Relaxed structures from a DFT study of atomic H adsorbed on Al-terminated γ-TiAl(110) precovered with 17.5 F per nm²

They can include metastable forms and reference structures, such as a clean host or a free molecule. Learned potentials proposed many of the starting structures, and made any amorphous part.

A slab (Al48F24HTi36), relaxed in rev-vdW-DF2 with the first 48 atoms held:
109
Lattice="12.1905 0 0 -4.0635 11.2331 0 0 0 22.5" pbc="T T F"
Al 0 1.404 6
Al 4.064 1.404 6
Al 8.127 1.404 6
Al 0 4.212 6
Al 4.064 4.212 6
Al 8.127 4.212 6
Al 0 7.021 6
Al 4.064 7.021 6
Al 8.127 7.021 6
Al 0 9.829 6
Al 4.064 9.829 6
Al 8.127 9.829 6
Ti 2.032 0 7.404
Ti 6.095 0 7.404
Ti 10.159 0 7.404
Ti 2.032 2.808 7.404
Ti 6.095 2.808 7.404
Ti 10.159 2.808 7.404
Ti -2.032 5.617 7.404
Ti 2.032 5.617 7.404
Ti 6.095 5.617 7.404
Ti -2.032 8.425 7.404
Ti 2.032 8.425 7.404
Ti 6.095 8.425 7.404
Al 0 1.404 8.808
Al 4.064 1.404 8.808
Al 8.127 1.404 8.808
Al 0 4.212 8.808
Al 4.064 4.212 8.808
Al 8.127 4.212 8.808
Al 0 7.021 8.808
Al 4.064 7.021 8.808
Al 8.127 7.021 8.808
Al 0 9.829 8.808
Al 4.064 9.829 8.808
Al 8.127 9.829 8.808
Ti 2.032 0 10.212
Ti 6.095 0 10.212
Ti 10.159 0 10.212
Ti 2.032 2.808 10.212
Ti 6.095 2.808 10.212
Ti 10.159 2.808 10.212
Ti -2.032 5.617 10.212
Ti 2.032 5.617 10.212
Ti 6.095 5.617 10.212
Ti -2.032 8.425 10.212
Ti 2.032 8.425 10.212
Ti 6.095 8.425 10.212
Al 8.147 1.372 11.547
Al 8.107 4.244 11.546
Al 4.112 7 11.596
Al 8.098 7.037 11.588
Al 4.093 9.813 11.588
Al 8.079 9.85 11.596
Al -0.04 1.416 11.658
Al 4.107 1.389 11.681
Al -0.043 4.228 11.681
Al 4.104 4.2 11.659
Al -0.015 7.027 11.68
Al 0.016 9.823 11.681
Ti 2.033 2.808 12.871
Ti 2.118 5.639 12.925
Ti 9.986 5.619 12.949
Ti 2.188 8.379 12.933
Ti -2.188 8.47 12.932
Ti -2.117 11.211 12.925
Ti 6.095 8.426 13.011
Ti 2.205 11.23 12.95
Ti 9.987 2.762 13.058
Ti 6.265 2.854 13.059
Ti 6.125 5.661 13.092
Ti 6.067 11.19 13.091
H 8.126 2.808 13.662
Al -0.14 7.017 14.42
Al 0.14 9.832 14.42
F 2.239 1.448 14.528
Al 4.094 1.5 14.52
Al -0.029 4.117 14.517
F 1.826 4.17 14.528
F 9.55 4.375 14.649
F 2.596 6.986 14.568
F -1.975 7.061 14.582
F 1.975 9.788 14.583
F -2.595 9.864 14.568
F 6.706 1.239 14.651
Al 4.444 6.925 15.095
Al 7.748 9.923 15.094
Al 8.554 1.32 15.183
Al 11.335 1.455 15.181
Al 4.921 4.158 15.184
Al 7.701 4.296 15.182
Al 7.229 7 15.283
Al 4.964 9.848 15.283
F -0.048 5.625 15.612
F -0.001 8.425 15.616
F 0.045 11.223 15.613
F 4.058 2.69 15.907
F 0.004 2.925 15.902
F 8.225 8.355 15.949
F 0.184 0.202 16.013
F 3.882 5.413 16.012
F 3.968 8.494 15.95
F 8.128 2.808 16.119
F 8.182 5.747 16.206
F 4.013 11.101 16.207
F 10.074 1.432 16.43
F 6.182 4.185 16.431
F 5.86 7.008 16.44
F 6.332 9.841 16.439

A slab (Al48F24HTi36), relaxed in rev-vdW-DF2 with the first 48 atoms held:
109
Lattice="12.1905 0 0 -4.0635 11.2331 0 0 0 22.5" pbc="T T F"
Al 0 1.404 6
Al 4.064 1.404 6
Al 8.127 1.404 6
Al 0 4.212 6
Al 4.064 4.212 6
Al 8.127 4.212 6
Al 0 7.021 6
Al 4.064 7.021 6
Al 8.127 7.021 6
Al 0 9.829 6
Al 4.064 9.829 6
Al 8.127 9.829 6
Ti 2.032 0 7.404
Ti 6.095 0 7.404
Ti 10.159 0 7.404
Ti 2.032 2.808 7.404
Ti 6.095 2.808 7.404
Ti 10.159 2.808 7.404
Ti -2.032 5.617 7.404
Ti 2.032 5.617 7.404
Ti 6.095 5.617 7.404
Ti -2.032 8.425 7.404
Ti 2.032 8.425 7.404
Ti 6.095 8.425 7.404
Al 0 1.404 8.808
Al 4.064 1.404 8.808
Al 8.127 1.404 8.808
Al 0 4.212 8.808
Al 4.064 4.212 8.808
Al 8.127 4.212 8.808
Al 0 7.021 8.808
Al 4.064 7.021 8.808
Al 8.127 7.021 8.808
Al 0 9.829 8.808
Al 4.064 9.829 8.808
Al 8.127 9.829 8.808
Ti 2.032 0 10.212
Ti 6.095 0 10.212
Ti 10.159 0 10.212
Ti 2.032 2.808 10.212
Ti 6.095 2.808 10.212
Ti 10.159 2.808 10.212
Ti -2.032 5.617 10.212
Ti 2.032 5.617 10.212
Ti 6.095 5.617 10.212
Ti -2.032 8.425 10.212
Ti 2.032 8.425 10.212
Ti 6.095 8.425 10.212
Al -0.028 4.169 11.507
Al -0.021 1.39 11.555
Al 8.169 1.391 11.632
Al 8.203 4.212 11.59
Al 8.173 6.999 11.632
Al -0.025 7.09 11.551
Al 8.124 9.81 11.579
Al -0.02 9.892 11.631
Al 4.027 1.436 11.693
Al 4.013 4.207 11.651
Al 4.034 6.998 11.745
Al 4.08 9.808 11.682
Ti 6.167 0.041 12.927
Ti 6.245 2.862 12.942
Ti 1.982 8.438 12.939
Ti 1.895 0.018 12.994
Ti 1.796 2.843 13.021
Ti -1.852 5.511 12.978
Ti 1.768 5.569 12.968
Ti 6.164 5.586 12.971
Ti -2.033 8.475 12.974
Ti 6.213 11.227 13.002
Ti 10.207 2.766 13.064
Ti 6.187 8.403 13.064
H -0.184 5.706 13.778
Al 3.998 4.328 14.262
Al 4.048 1.522 14.423
F 6.922 4.148 14.493
Al -0.089 9.897 14.508
F 1.383 1.425 14.63
F 5.893 1.44 14.59
F 1.295 4.213 14.645
F 1.646 7.084 14.619
F -2.652 9.807 14.598
F 1.747 9.895 14.576
F -1.984 7.082 14.651
Al -0.166 7.137 14.832
Al 4.654 6.933 14.941
Al 8.736 4.135 15.098
Al 4.885 9.693 15.06
Al 8.982 1.39 15.156
Al -0.551 4.226 15.25
Al 7.29 7.076 15.232
Al 7.669 9.775 15.178
Al -0.443 1.399 15.259
F 3.833 0.133 15.632
F 3.938 2.941 15.56
F 3.621 5.582 15.61
F 3.96 11.154 15.699
F 3.817 8.367 15.774
F 8.203 5.694 15.901
F -0.174 8.632 15.875
F 8.081 2.676 16.069
F -0.111 5.851 16.093
F 8.19 8.319 16.196
F -3.944 11.17 16.202
F 0.061 2.836 16.279
F 10.134 4.25 16.331
F 10.236 1.304 16.433
F 5.871 6.783 16.358
F 6.097 9.757 16.381

A slab (Al48F24HTi36), relaxed in rev-vdW-DF2 with the first 48 atoms held:
109
Lattice="12.1905 0 0 -4.0635 11.2331 0 0 0 22.5" pbc="T T F"
Al 0 1.404 6
Al 4.064 1.404 6
Al 8.127 1.404 6
Al 0 4.212 6
Al 4.064 4.212 6
Al 8.127 4.212 6
Al 0 7.021 6
Al 4.064 7.021 6
Al 8.127 7.021 6
Al 0 9.829 6
Al 4.064 9.829 6
Al 8.127 9.829 6
Ti 2.032 0 7.404
Ti 6.095 0 7.404
Ti 10.159 0 7.404
Ti 2.032 2.808 7.404
Ti 6.095 2.808 7.404
Ti 10.159 2.808 7.404
Ti -2.032 5.617 7.404
Ti 2.032 5.617 7.404
Ti 6.095 5.617 7.404
Ti -2.032 8.425 7.404
Ti 2.032 8.425 7.404
Ti 6.095 8.425 7.404
Al 0 1.404 8.808
Al 4.064 1.404 8.808
Al 8.127 1.404 8.808
Al 0 4.212 8.808
Al 4.064 4.212 8.808
Al 8.127 4.212 8.808
Al 0 7.021 8.808
Al 4.064 7.021 8.808
Al 8.127 7.021 8.808
Al 0 9.829 8.808
Al 4.064 9.829 8.808
Al 8.127 9.829 8.808
Ti 2.032 0 10.212
Ti 6.095 0 10.212
Ti 10.159 0 10.212
Ti 2.032 2.808 10.212
Ti 6.095 2.808 10.212
Ti 10.159 2.808 10.212
Ti -2.032 5.617 10.212
Ti 2.032 5.617 10.212
Ti 6.095 5.617 10.212
Ti -2.032 8.425 10.212
Ti 2.032 8.425 10.212
Ti 6.095 8.425 10.212
Al 0.005 1.389 11.593
Al 4.045 1.368 11.625
Al 8.165 1.42 11.616
Al 0.016 4.249 11.642
Al 4.051 4.225 11.602
Al 4.1 7.03 11.595
Al 8.092 7.003 11.638
Al 4.094 9.846 11.622
Al 8.083 9.823 11.606
Al 8.104 4.187 11.686
Al 0.004 7.043 11.653
Al 0.007 9.816 11.691
Ti 6.165 0.034 12.938
Ti 2.022 2.826 12.854
Ti 10.262 2.774 12.92
Ti 10.101 5.614 12.912
Ti 2.114 5.679 12.935
Ti -2.184 8.449 12.942
Ti -2.126 11.195 12.916
Ti 6.083 5.578 13.048
Ti 2.182 8.421 12.969
Ti 10.179 0.02 13.064
Ti 5.844 2.806 13.076
Ti 6.088 8.422 13.123
Al -0.049 7.078 14.432
Al 0.14 9.859 14.448
F 2.163 1.411 14.514
F 6.874 1.363 14.48
Al 0.068 4.213 14.54
F 1.928 4.215 14.548
F 10.388 4.274 14.569
F -1.887 7.029 14.569
F 2.655 7.039 14.598
F -2.568 9.828 14.579
F 1.981 9.862 14.615
Al 3.993 1.527 14.673
H 6.202 8.447 14.833
Al 8.684 1.313 15.043
Al 7.356 4.323 15.082
Al 4.496 6.961 15.14
Al 7.78 9.864 15.127
Al 11.417 1.383 15.161
Al 7.279 6.992 15.201
Al 4.721 4.016 15.261
Al 5.015 9.867 15.303
F 0.12 5.7 15.641
F 8.314 2.966 15.711
F 0.009 8.467 15.657
F -0.041 11.205 15.688
F 0.064 2.902 15.794
F 0.236 0.161 16.04
F 3.901 5.436 16.023
F 8.252 5.629 15.989
F 8.276 8.297 15.993
F 4.046 8.512 16.047
F 3.784 2.689 16.128
F 4.037 11.173 16.131
F 10.111 1.496 16.373
F 6.116 4.015 16.442
F 5.944 6.891 16.433
F 6.379 9.897 16.485

A slab (Al48F24HTi36), relaxed in rev-vdW-DF2 with the first 48 atoms held:
109
Lattice="12.1905 0 0 -4.0635 11.2331 0 0 0 22.5" pbc="T T F"
Al 0 1.404 6
Al 4.064 1.404 6
Al 8.127 1.404 6
Al 0 4.212 6
Al 4.064 4.212 6
Al 8.127 4.212 6
Al 0 7.021 6
Al 4.064 7.021 6
Al 8.127 7.021 6
Al 0 9.829 6
Al 4.064 9.829 6
Al 8.127 9.829 6
Ti 2.032 0 7.404
Ti 6.095 0 7.404
Ti 10.159 0 7.404
Ti 2.032 2.808 7.404
Ti 6.095 2.808 7.404
Ti 10.159 2.808 7.404
Ti -2.032 5.617 7.404
Ti 2.032 5.617 7.404
Ti 6.095 5.617 7.404
Ti -2.032 8.425 7.404
Ti 2.032 8.425 7.404
Ti 6.095 8.425 7.404
Al 0 1.404 8.808
Al 4.064 1.404 8.808
Al 8.127 1.404 8.808
Al 0 4.212 8.808
Al 4.064 4.212 8.808
Al 8.127 4.212 8.808
Al 0 7.021 8.808
Al 4.064 7.021 8.808
Al 8.127 7.021 8.808
Al 0 9.829 8.808
Al 4.064 9.829 8.808
Al 8.127 9.829 8.808
Ti 2.032 0 10.212
Ti 6.095 0 10.212
Ti 10.159 0 10.212
Ti 2.032 2.808 10.212
Ti 6.095 2.808 10.212
Ti 10.159 2.808 10.212
Ti -2.032 5.617 10.212
Ti 2.032 5.617 10.212
Ti 6.095 5.617 10.212
Ti -2.032 8.425 10.212
Ti 2.032 8.425 10.212
Ti 6.095 8.425 10.212
Al 0.001 1.393 11.612
Al 4.058 1.364 11.639
Al 8.161 1.427 11.571
Al 4.06 4.208 11.605
Al 8.081 4.185 11.621
Al 0.018 4.255 11.62
Al 4.104 7.019 11.586
Al 8.091 7.004 11.611
Al 4.1 9.846 11.615
Al 8.075 9.835 11.604
Al 0 7.039 11.681
Al 0.007 9.817 11.687
Ti 2.026 2.803 12.844
Ti 6.192 0.013 12.936
Ti 2.128 5.647 12.918
Ti 10.096 5.611 12.913
Ti -2.187 8.445 12.944
Ti 2.184 8.411 12.944
Ti -2.126 11.197 12.929
Ti 6.076 5.595 13.049
Ti 6.101 8.412 13.02
Ti 5.883 2.822 13.083
Ti 10.409 2.8 13.076
Ti 10.071 0.033 13.174
H 9.015 1.575 13.429
F 9.354 4.263 14.396
Al -0.116 7.018 14.419
Al 0.125 9.832 14.419
F 6.932 1.281 14.48
F 2.205 1.419 14.529
F 1.862 4.191 14.524
F -1.954 7.01 14.59
F 2.615 7.002 14.568
F -2.635 9.847 14.572
F 1.964 9.837 14.601
Al 4.034 1.557 14.681
Al 0.038 4.052 14.688
Al 7.574 4.28 15.091
Al 4.454 6.95 15.092
Al 7.724 9.893 15.122
Al 7.218 7.026 15.229
Al 8.644 1.195 15.316
Al 11.436 1.545 15.305
Al 4.83 4.039 15.286
Al 4.947 9.841 15.287
F 0.022 5.649 15.644
F -0.001 8.424 15.619
F -0.014 11.197 15.644
F 0.173 0.168 16.04
F 8.158 2.796 15.952
F 3.901 5.428 15.996
F 8.223 8.33 15.984
F 3.966 8.489 15.988
F 3.858 2.703 16.135
F 0.205 2.901 16.136
F 8.17 5.707 16.066
F 3.968 11.079 16.337
F 5.876 6.978 16.419
F 10.103 1.477 16.514
F 6.176 4.116 16.452
F 6.32 9.829 16.455

A slab (Al48F24Ti36), relaxed in rev-vdW-DF2 with the first 48 atoms held:
108
Lattice="12.1905 0 0 -4.0635 11.2331 0 0 0 22.5" pbc="T T F"
Al 0 1.404 6
Al 4.064 1.404 6
Al 8.127 1.404 6
Al 0 4.212 6
Al 4.064 4.212 6
Al 8.127 4.212 6
Al 0 7.021 6
Al 4.064 7.021 6
Al 8.127 7.021 6
Al 0 9.829 6
Al 4.064 9.829 6
Al 8.127 9.829 6
Ti 2.032 0 7.404
Ti 6.095 0 7.404
Ti 10.159 0 7.404
Ti 2.032 2.808 7.404
Ti 6.095 2.808 7.404
Ti 10.159 2.808 7.404
Ti -2.032 5.617 7.404
Ti 2.032 5.617 7.404
Ti 6.095 5.617 7.404
Ti -2.032 8.425 7.404
Ti 2.032 8.425 7.404
Ti 6.095 8.425 7.404
Al 0 1.404 8.808
Al 4.064 1.404 8.808
Al 8.127 1.404 8.808
Al 0 4.212 8.808
Al 4.064 4.212 8.808
Al 8.127 4.212 8.808
Al 0 7.021 8.808
Al 4.064 7.021 8.808
Al 8.127 7.021 8.808
Al 0 9.829 8.808
Al 4.064 9.829 8.808
Al 8.127 9.829 8.808
Ti 2.032 0 10.212
Ti 6.095 0 10.212
Ti 10.159 0 10.212
Ti 2.032 2.808 10.212
Ti 6.095 2.808 10.212
Ti 10.159 2.808 10.212
Ti -2.032 5.617 10.212
Ti 2.032 5.617 10.212
Ti 6.095 5.617 10.212
Ti -2.032 8.425 10.212
Ti 2.032 8.425 10.212
Ti 6.095 8.425 10.212
Al 0.004 1.399 11.604
Al 4.06 1.366 11.637
Al 8.175 1.434 11.627
Al 4.059 4.217 11.602
Al 8.079 4.183 11.627
Al 0.004 4.25 11.639
Al 4.104 7.021 11.584
Al 8.092 7.005 11.606
Al 4.098 9.845 11.606
Al 8.086 9.829 11.585
Al -0.003 7.033 11.683
Al 0.005 9.816 11.68
Ti 2.034 2.808 12.841
Ti 6.179 0.007 12.915
Ti 10.076 5.611 12.915
Ti 2.132 5.65 12.923
Ti -2.183 8.447 12.943
Ti 2.186 8.405 12.943
Ti -2.129 11.199 12.924
Ti 6.095 8.424 13.033
Ti 5.883 2.843 13.073
Ti 10.369 2.775 13.073
Ti 6.09 5.621 13.061
Ti 6.097 11.225 13.061
F 6.865 1.315 14.435
F 9.387 4.301 14.43
Al -0.122 7.018 14.412
Al 0.122 9.833 14.412
F 2.204 1.425 14.524
F 1.861 4.189 14.523
F -1.959 7.013 14.59
F 2.614 7.007 14.577
F -2.617 9.843 14.576
F 1.959 9.837 14.59
Al 4.03 1.572 14.68
Al 0.035 4.042 14.68
Al 8.665 1.303 15.095
Al 7.587 4.312 15.095
Al 4.449 6.958 15.106
Al 7.739 9.891 15.105
Al 7.218 7.034 15.249
Al 4.971 9.816 15.249
Al 11.414 1.563 15.284
Al 4.837 4.053 15.287
F 0.007 5.64 15.627
F 0.002 8.424 15.613
F -0.007 11.208 15.631
F 8.127 2.809 15.924
F 0.163 0.183 16
F 3.895 5.433 16
F 8.226 8.344 15.996
F 3.964 8.505 15.996
F 3.869 2.707 16.136
F 0.195 2.908 16.135
F 8.174 5.726 16.099
F 4.017 11.122 16.102
F 5.869 6.991 16.433
F 6.32 9.854 16.433
F 10.08 1.476 16.451
F 6.173 4.142 16.454
